Computed values

At the PET-OMat-S (machine-learned potential) level, orthorhombic Mn2MoB4 (#71) shows a volume of 9 Å³/atom.